Simulation summary

Within DFT (r2SCAN), tetragonal Li₂Sc₂IrPdSn₂ [P4̄m2, tetragonal] is found to have a shortest Li–Sc bond length of 2.78 Å, a shortest Sc–Ir bond length of 2.78 Å, a shortest Li–Sn bond length of 2.80 Å and a shortest Pd–Sn bond length of 2.81 Å.

orthorhombic V₆Mo₅Sn [Immm, orthorhombic] was studied in DFT (r2SCAN), where its mean atomic volume equals 14.7 Å^3/atom.

LuAlCO [P63mc] was studied in DFT (r2SCAN), where its convex hull distance ΔE_hull equals 0.0 meV atom⁻¹, its cohesive energy equals 6.48 eV per atom and its volumetric mass density equals 7.52 g/cm^3.

monoclinic VRh₂Pt₆ [C2/m, monoclinic] was studied in DFT (r2SCAN), where its G equals 107 GPa, its Young modulus equals 281 GPa, its Poisson's ratio σ equals 0.32, its volumetric mass density equals 17.9 g/cm^3, its bulk modulus equals 253 GPa and its universal anisotropy index A^U equals 0.38.

trigonal HgCdNiF₆ [P3̄1c, trigonal] was studied in r2SCAN+U, where its convex hull distance ΔE_hull equals 54 meV atom⁻¹, its volumetric mass density equals 6.50 g/cm^3 and its SOC-corrected formation energy equals -2.086 eV per atom.

Within r2SCAN+U+rVV10, triclinic BaCrSn₂F₈ [P1̄, triclinic] is found to have a largest sphere-integrated spin magnetisation of 2.97 μB.

orthorhombic Ti₂NiCu₃ [Fddd, orthorhombic] was studied in DFT (r2SCAN), where its Fermi-level DOS projected onto Ti 3d orbitals (per eV per Ti atom) equals 0.53, its Fermi-level DOS projected onto Ni 3d orbitals (per eV per Ni atom) equals 0.16 and its Fermi-level DOS projected onto Cu 3d orbitals (per eV per Cu atom) equals 0.054.

Within r2SCAN shifted to the HSE06 gap, trigonal KSnIO₆ [P312, trigonal] is found to have a RI (long-wavelength limit) of 1.72, a high-frequency relative permittivity of 2.96, a RI at 589 nm of 1.75, a Δn (long-wavelength limit) of 0.060, a birefringence at 589 nm of 0.065 and an Abbe value of 40.

Within r2SCAN+rVV10, monoclinic Sc(NO₃)₃ [P2₁/c, monoclinic] is found to have a dE_g/dP of -1.0 meV/GPa, a calculated band gap volume deformation potential of 0.03 eV, a calculated volume deformation potential of the minimum direct band gap of -0.08 eV and a bulk modulus of 28.2 GPa.

Within DFT (r2SCAN), tetragonal ZrRuIrSn [I4̄m2, tetragonal] is found to have a CIELAB lightness L* of 76, a colour parameter a* of -1, a yellowness (b*) of -3 and a metric chroma C*ab of 3.

trigonal RbYPuCl₆ [P3̄1c, trigonal] was studied in r2SCAN+U, where its ⟨q_Bader⟩(Rb) equals 0.90 e, its ⟨q_Bader⟩(Y) equals 2.16 e, its ⟨q_Bader⟩(Pu) equals 1.62 e and its ⟨q_Bader⟩(Cl) equals -0.78 e.

Within hybrid DFT (HSE06), monoclinic TlBa₂OsO₆ [C2/m, monoclinic] is found to have a largest unsigned sphere-projected magnetic moment among osmium sites of 0.43 μB.

Within DFT (r2SCAN), tetragonal NiAuSn₄ [P4/mmm, tetragonal] is found to have a calculated bandgap of 0.00 eV.

melilite-type Ca₂BeSi₂O₇ was studied in DFT (r2SCAN), where its mh* (ab plane) equals 3.0 m_0 and its mh* (∥ c) equals 15 m_0.

Ir-193 Moessbauer spectrometry of orthorhombic Ba₄InIrO₈ [Cmmm, orthorhombic] was studied in DFT (r2SCAN), where its Ir IS vs. Ir metal equals -0.14 mm/s.

monoclinic YCr₄Cm₃O₁₂ [Pm, monoclinic] was studied in r2SCAN+U, where its effective mass of electrons along the crystallographic b axis equals 1.1 m_0, its [101]-direction electron mass equals 1.2 m_0 and its [101̄]-direction electron mass equals 1.6 m_0.

monoclinic C₈H₃NOS₂ [P2₁/c, monoclinic] was studied in r2SCAN+rVV10, where its shortest C–H bond length equals 1.08 Å, its shortest C–N bond length equals 1.16 Å, its shortest C–O bond length equals 1.20 Å, its dNN(C–C) equals 1.39 Å and its shortest C–S bond length equals 1.73 Å.

Within DFT (r2SCAN), trigonal Y₂Pd₃PtIn₂ [P3m1, trigonal] is found to have a bandgap calculated with spin–orbit coupling (SOC) of 0.00 eV.

triclinic C₁₅H₁₄O₂ [P1̄, triclinic] was studied in r2SCAN+rVV10, where its mean atomic volume equals 8.9 Å^3/atom.

Within DFT (r2SCAN), Sc5Bi [Cmmm] is found to have an unscreened free-carrier plasma energy ħω_p of 2.26 eV, a minimum principal-axis bare plasma energy ħω_p,min of 2.07 eV, a lowest plasmon excitation energy of 13.61 eV, a solar-weighted absorptance of an optically thick sample of 49 %, a fraction of daylight transmitted by a 10-nm-thick film of 35 % and an energy width ΔE of the hyperbolic window of 0.00 eV.

Within DFT (r2SCAN), Ba3YSb2O9 [P-3m1] is found to have a Fermi-level DOS projected onto Ba 5d orbitals (per eV per Ba atom) of 0.002, a Fermi-level DOS projected onto Y 4d orbitals (per eV per Y atom) of 0.071, a Fermi-level DOS projected onto Sb 5s orbitals (per eV per Sb atom) of 0.25, a Fermi-level DOS projected onto Sb 5p orbitals (per eV per Sb atom) of 0.062 and a Fermi-level DOS projected onto O 2p orbitals (per eV per O atom) of 0.059.

Within r2SCAN shifted to the HSE06 gap, Na7BiO6 [C2/m] is found to have a RI (long-wavelength limit) of 1.78, a high-frequency relative permittivity of 3.16, a RI at 589 nm of 1.85, a Δn (long-wavelength limit) of 0.019, a birefringence at 589 nm of 0.026 and an Abbe value of 12.

Within r2SCAN+rVV10, monoclinic C₉H₂₄Ga₂N₂ [P2/c, monoclinic] is found to have an electron density-of-states effective mass of 0.71 m_0, a NC (300 K) of 1.5e+19 cm^-3, a ΔE to next CB of 0.58 eV, a hole effective mass mh* of 10 m_0, a hole DOS effective mass of 9.3 m_0 and a valence band effective density of states Nv at room temperature of 7.1e+20 cm^-3.

Within r2SCAN+U, monoclinic BaZnMnF₇ [P2₁/c, monoclinic] is found to have an E_VBM − E_VBM(opposite spin) of 0.99 eV and a spin splitting between the conduction band edges of 2.17 eV.